[r²SCAN] BeB2C2 (Imm2, #44): total magnetic moment per atom = 0.0 μ_B/atom
[r²SCAN+D4] AsHF6 (P-1, #2): D_calc = 3.30 g/cc
[r²SCAN] Be9AlC5 (R-3m, #166): total magnetic moment per atom = 0.0 μ_B/atom
[r²SCAN+rVV10] NdPbSb3 (Aem2): D_calc = 7.87 g/cc, energy above the lowest-energy combination of other phases = 34 meV/atom, electronic density of states at the Fermi level N(E_F) = 0.33 per eV per atom
[r²SCAN] CsNaHfF6 (P4/nmm, #129): E_form = -3.7 eV atom⁻¹
[r²SCAN] HfMn6Ge6 (Immm, #71): total magnetic moment per atom = 1.0 μ_B/atom
[HSE06] PbSnS2 (Cm, #8): calculated VBM–CBM gap = 1.3 eV; vs measured: PbSnS2 (Pnma): optical gap 1.05 eV
[r²SCAN] YRhGa (Pnma, #62): G-modulus = 28 GPa, Young's modulus (Y) = 79 GPa
[r²SCAN] TiCoNi2 (Cmcm, #63): average volume per atom = 11 Å³/atom
[r²SCAN+rVV10] RbOsOF4 (C2/m, #12): G-modulus = 31 GPa, Young's modulus (Y) = 76 GPa
[PBE] Li2NiW2O8 (P-1): total magnetic moment per atom = 0.0 μ_B/atom
[PBE] B2 TiBe: D_calc = 3.75 g/cc, cohesion energy = 4.65 eV atom⁻¹, electronic density of states at the Fermi level N(E_F) = 0.24 per eV per atom
[r²SCAN] Na2GeIrO6 (P2_1/c, #14): maximum on-site magnetic moment = 1.02 Bohr magnetons, μ_0M = 0.00 T, ferromagnetic stabilization energy relative to the lowest competing magnetic order = -89 meV per magnetic atom
[r²SCAN+rVV10] MgCd2S3 (Cmc21): calculated minimum direct band gap = 2.39 eV
[r²SCAN+rVV10] HoScO2Cl2 (P2_1/m, #11) (remark: 4f moments left out): total magnetic moment per atom = 0.0 μ_B/atom
[r²SCAN] LuRhSn (Pnma): average volume per atom = 20 Å³/atom